DFT results

MoRuIrO$_6$ (space group P3m1, No. 156)
functional: PET-OMat-S (machine-learned potential)
bulk modulus B$_0$: 268 GPa